compound & space group & theory & net moment [μB per atom] \\
\hline
Zr$_{2}$O & P$\bar{3}$m1 & r2SCAN & 0.00 \\
ThHOCl & P$\bar{3}$m1 & HSE06+D3 & 0.00 \\
CsPt$_{4}$Ge$_{4}$ & I4/m & r2SCAN & 0.00 \\
ordered ZnTe$_{0.0625}$Se$_{0.9375}$ & Cm & r²SCANh & 0.00 \\